r2SCAN+rVV10 predicts that Pd7Mg5Li17Ge7Te4 (space group R3m) has a D_calc of 5.06 g/cm^3, an energy above the lowest-energy combination of other phases of 36 meV per atom, a cohesion energy of 3.35 eV/atom and an electronic DOS g(EF) of 0.21 per eV per atom. r2SCAN+U gives Ti2MnCu3Na6O12 (space group C2/m) a D_calc of 4.43 g/cm^3.